Computed values

When Rb2TlBr3 (Immm, #71) is calculated with AM05, the calculated smallest direct gap is 3.823 eV.
When La3AlGa4SnO14 (P3, #143) is calculated with r²SCAN, the volume is 13.3 Å³/atom.
We ran BEEF-vdW on a Sn substitutional on In in Ag2BiInS4 (Pmn21, #31) (1/4 substitution) (remark: doubtful: it includes the strain energy of another functional's geometry) and found that its substitution energy is 0.93 eV.
When the (11-20) surface of Zr2SbP (P63/mmc, #194) (3.8 Å thick) is calculated with PBEsol, the work function is 4.60 eV.